First-principles data

zinc-blende boron arsenide, N substituting for As, charge -1, 1 unpaired electron, N relaxed off the site by r2SCAN → distance from N to B (the 3 nearest B among the neighbors of N and of its starting site) 1.56 Å, stretching force constant between N and B (the 3 nearest B among the neighbors of N and of its starting site) 9.0 eV/Å², distance from N to B (the 4th nearest B among the neighbors of N and of its starting site) 2.83 Å, stretching force constant between N and B (the 4th nearest B among the neighbors of N and of its starting site) 0.4 eV/Å²